Task: estimate the SevenNet-0+D3(BJ) (machine-learned potential) result for BaSr3Zr4O12 (space group Im-3m) (remark: doubtful: the cell and its end members may not have kept one structure).
Answer: energy of mixing from BaZrO3 and SrZrO3 in the Pm-3m structure 0.185 meV/atom